DFT results

MoSeTe in P-3m1 was studied in optB88-vdW, where its lowest zone-center optical phonon frequency (negative if imaginary) equals 18.50 cm-1.
Within bond-order (force field), trigonal ordered CdSe0.5Te0.5 in P3m1 (-1.6% biaxial strain parallel to (0001)) is found to have a strain energy E_s of 3.230 meV per atom and a mean in-plane normal stress in the tension-positive convention of -1.160 GPa.